Calculated properties

Q: What does SCAN+rVV10 give for the (101) tetragonal Ni₃Fe₂Mn surface (P4/mmm) (9.5 Å slab)?
A: The WF is 4.40 eV.